Calculated properties

compound & symmetry & case & method & remark & result \\
\hline
Si2N2O & Cmc21 & interstitial As, in the lowest form on its migration path & HSE06 hybrid DFT & a rival form or path lies close; not checked against measurements & lowest principal value of the defect elastic dipole, q = +1, Fermi energy at the valence-band maximum (expansion positive) -0.3 eV; middle of the three eigenvalues of the elastic dipole P, charge state q = +1, Fermi level pinned at the VBM, P > 0 for expansion 4.9 eV; P_1 in the +1 charge state for E_F = E_v (elastic dipole principal values ordered P_1 ≥ P_2 ≥ P_3, positive for dilatation of the crystal) 11.3 eV \\
self-trapped holes (a peroxide at charge +2) in amorphous Ga-Zn oxide (Ga:Zn = 1:2) & - & mean over sites at the top of the valence band & HSE06 hybrid DFT & a learned potential made the glass; not checked against measurements, and a related check on crystals missed & transition level (0/+2) below E_c 2.16 eV; transition level (0/+2) above E_v 0.57 eV \\
wurtzite GaN with Zn on 12.5% of the cation sites and Ge on 12.5% of the cation sites & - & stress-free, one quasi-random Ga36Zn6Ge6N48 cell & GGA-PBEsol & not checked against measurements & cell length a 3.186 Å; lattice constant c 5.194 Å \\
Si(111), with one OH on each top Si atom & - & ordered monolayer of the aminosilane C16H37NSi (O-H* + R-SiMe2(NMe2) → O-SiMe2R* + HNMe2, R = dodecyl) & rev-vdW-DF2 & not checked against measurements; a small difference, which magnifies errors & reaction energy per additional molecule as coverage goes from 2.23 to 2.61 nm⁻² (negative if favourable) -1.7 eV \\